[HSE06] Zn6S5Se(10-10) surface in P31m, thickness t = 11.4 Å: ionization potential = 6.72 eV
[HSE06] Sr2Pt2Al3(001) surface in C2/m, thickness t = 19.4 Å: calculated E_gap = 0.00 eV
[r2SCAN+D3(BJ)] Au4Sn2Bi3(010) surface in C2/m, thickness t = 8.4 Å: N(E) within ~0.2 eV of EF = 0.436 states/eV per atom
[r2SCAN] Pt3Cu4 in I4/mmm, (100) surface, 5.5 Å film: specific surface energy = 1.86 J/m^2
[r2SCAN+D3(BJ)] ScTeS2 in P21/m: unit-cell parameter a = 3.847 Å, lattice constant b = 3.747 Å, c = 11.81 Å, density ρ = 4.678 g/cm³, avg. NN distance rNN = 2.650 Å, average distance between Te and its 5 nearest neighbours = 2.783 Å
[r2SCAN] ThIrBi(110) surface in F-43m, thickness t = 4.8 Å: specific surface energy = 0.99 J/m^2
[PBEsol] MnFe3Co3 in R3m: lowest q = 0 optical phonon frequency ν_opt (minus sign if imaginary) = 67.27 1/cm
[HSE06] YTaGe in I4/mmm, Ta(i)[0], vs. pure elements, 30 atoms/cell (remark: doubtful: it includes the strain energy of another functional's geometry): formation enthalpy = 4.65 eV
[MS1] Pb3TiSn2O9 in P3m1, Va(Sn)[0] (site 1 of 2), supercell size: 30 atoms (remark: doubtful: the moment doesn't fit the electron count, so bands are partly filled on this k-mesh): total magnetization of the cell = 2.558 Bohr magnetons, max. atomic spin moment ms = 0.696 Bohr magnetons
[r2SCAN+SOC] Rb2WF4Cl2(010) surface in C2/m, thickness t = 6.2 Å (remark: doubtful: it includes the strain energy of another functional's geometry): specific surface energy = 0.32 J/m^2
[PBEsol] LaPdGaAl2, (100) surface slab, ~9 Å thick ({100} of the parent tetragonal lattice), outermost Al replaced by Tl: vacuum work function = 4.07 eV
[r2SCAN+rVV10] V4Ru4Ni5(100) surface in I4/m, thickness t = 4.6 Å: vacuum work function = 4.35 eV
[PBEsol] MoCoNi2Si5(010) surface in Imm2, thickness t = 3.8 Å: specific surface energy = 1.84 J/m^2
[HSE06] Sc4BBrCl4(010) surface in C2/m, thickness t = 7.1 Å (remark: doubtful): calculated smallest direct gap = 0.343 eV
[MS-PBEl] ordered Ga0.5Al1.5NP in Cm (remark: doubtful: it includes the strain energy of another functional's geometry): E_form = -0.58 eV/atom
[BEEF-vdW] Ni2P2O7 in C2/m (remark: not the ground state): net spin moment = 0.36 Bohr magnetons per atom
[HSE06] YPt2Sn, (10-10) surface slab, ~12 Å thick: calculated E_gap = 0.00 eV
[HSE06] HfCrRuAl(110) surface in F-43m, thickness t = 6.6 Å: net spin moment = 0.69 Bohr magnetons per atom
[HISS] YAl3O6, (100) surface slab, film thickness ~10 Å, plane indexed on the ordered lattice, Sc replacing the outermost Al atoms: electron affinity = 0.98 eV
[r2SCAN+rVV10] SrPb2I2Br4 in Pm: volume per atom = 38.3 A^3/atom
[PET-MAD-S 1.6 (machine-learned potential)] MgCd2Y3Cu3 in Amm2: volume per atom = 20.9 A^3/atom
[r2SCAN] CaNbO4(110) surface in P-1, thickness t = 11.2 Å: ionization potential = 6.21 eV
[r2SCAN] MgCdZn2Te4 in R3m, (11-20) surface, 8.8 Å film: specific surface energy = 0.29 J/m^2
[rVV10] HgTeCl in P-1, sheet, 3 layers: ionization potential = 5.55 eV